Calculated properties

Task: estimate the hybrid DFT (HSE06) result for an O dangling bond (backed by one Si) near the interface of SiO2 on the polar faces of 4H-SiC (3.3 Å into the amorphous SiO2 from interface 1, the Si face, (0001), of 4H-SiC against SiO2, total charge +1, reaction: among the atoms of O-H + H on an anion, a step that breaks Si-C, O-H and O-H and forms C-H and O-H) (remark: one path at one site in one model; an end point may not be fully relaxed; this method missed its lab check).
Answer: energy of reaction (final minus initial state) -0.95 eV

Q: What does r²SCAN+rVV10 give for an unsaturated bond on a Si atom bonded to three O atoms, close to the interface of SiO2 on Si0.75Ge0.25(110) strained to match Si (4.3 Å into the amorphous SiO2 from interface 2, total charge 0, reaction: Si-H + NH3 → Si-NH2 + H2) (remark: one path at one site in one model; an end point may not be fully relaxed; may include a change elsewhere in the stack; the path dips below its start; the path dips below its end; the reactants have a lower arrangement; not checked against measurements)?
A: The energy of reaction (final minus initial state) is -0.58 eV.